| compound | case | theory | remark | E$_{ad}$ (negative values indicate attraction to the surface) [eV] |
|---|---|---|---|---|
| butane adsorbed on α-cristobalite SiO2(101) with 4.9 single silanols per nm² | coverage 0.61 per nm², intact | HSE06-D3//r²SCAN+rVV10 | the same calculation in r2SCAN+rVV10 missed its lab check | -0.39 |